* perovskite ZnGeO3 (space group Pnma, #62), Se at the Zn position, 1 in 8: r2SCAN meta-GGA ΔE_sub 5.26 eV
* Al4W2Sc (space group I4/mmm, #139), Sn at the Al position, 1 in 16: PET-OMat-S (machine-learned potential) ΔE_sub 0.95 eV
* Ta3B2 (space group P4/mbm, #127), P at the B position, 1 in 12: MACE-MPA-0 (machine-learned potential) ΔE_sub 0.25 eV
* A15 AlV3, Ru at the Al position, 1 in 8: DFT (PBEsol) ΔE_sub -0.97 eV